SnMoSSe3 (Pm) | r²SCAN+rVV10 | density of states N(E) averaged over approximately E_F ± 0.2 eV 0.329 states/eV per atom